Q: What does PBEsol (partly with r²SCAN force constants) + T-matrix and Boltzmann transport give for substitutional yttrium on the zinc site in rhombohedral ZnInGaO₄ (space group R3m) (ordered model, q = +1, n_def = 1×10²⁰ cm⁻³, without phonon-carrier scattering) (remark: the same calculation in r2SCAN missed its lab check on dopants that give free carriers; the defect's scattering is probably a little low; the real, disordered material conducts heat much less well)?
A: The ⟨τph-def⁻¹⟩ at 0.5 THz is 0.055 ns⁻¹, the ⟨τph-def⁻¹⟩ at 1 THz is 0.99 ns⁻¹, the ⟨τph-def⁻¹⟩ at 1.5 THz is 8.9 ns⁻¹ and the ⟨τph-def⁻¹⟩ at 2 THz is 18 ns⁻¹.

Task: estimate the HSE06 (partly with r²SCAN force constants) + T-matrix and Boltzmann transport result for interstitial nitrogen in bixbyite In₂O₃ (space group Ia-3) (+3 charge state, 1 × 10²⁰ defects per cm³, excluding phonon scattering by free carriers) (remark: the same calculation in r2SCAN missed its lab check on dopants that give free carriers; the defect's scattering is probably a little low; rough, as an atom is too loosely held to be harmonic).
Answer: ⟨τph-def⁻¹⟩ at 0.5 THz 0.15 ns⁻¹, ⟨τph-def⁻¹⟩ at 1 THz 2.3 ns⁻¹, ⟨τph-def⁻¹⟩ at 1.5 THz 12 ns⁻¹, ⟨τph-def⁻¹⟩ at 2 THz 45 ns⁻¹, ⟨τph-def⁻¹⟩ at 3 THz 130 ns⁻¹ and ⟨τph-def⁻¹⟩ at 4 THz 120 ns⁻¹

Task: estimate the r²SCAN + T-matrix and Boltzmann transport result for substitutional cerium on the aluminum site in AlN (charge 0, 1 unpaired e⁻, defect conc. 1E20/cm³) (remark: this method missed its lab check; leaves out scattering by the defect's spin or reorientation).
Answer: ⟨τph-def⁻¹⟩ at 2 THz 11 ns⁻¹, ⟨τph-def⁻¹⟩ at 3 THz 770 ns⁻¹, ⟨τph-def⁻¹⟩ at 4 THz 160 ns⁻¹, ⟨τph-def⁻¹⟩ at 6 THz 88 ns⁻¹, ⟨τph-def⁻¹⟩ at 8 THz 110 ns⁻¹ and ⟨τph-def⁻¹⟩ at 12 THz 110 ns⁻¹